DFT results

* originally adsorbate-free Si(111) in the (2×2) adatom/rest-atom reconstruction, with 10.4 I nm⁻² added by adsorption, lateral cell area of 1.53 nm²: r2SCAN+rVV10 (remark: a rebuilt layer, which a real surface needn't reach) back-bond scission count per cell 11